Simulation summary

formula, case, functional, remark, thermodynamic charge transition level ε(+2/+1) referenced to the Si₀.₇₅Ge₀.₂₅ valence band maximum [eV], thermodynamic charge transition level ε(+2/0) referenced to the Si₀.₇₅Ge₀.₂₅ valence band maximum [eV]
O vacancy near the interface of SiO₂ on a Si₀.₇₅Ge₀.₂₅(110) layer strained to the Si lattice, "2-coordinated site (all Si) in amorphous SiO₂, 2.4 Å away from interface 1", TASK, one site in one model; one charge is only metastable; not converged with the cell's size; the same calculation in HSE06 missed its lab check, -0.55, -1.91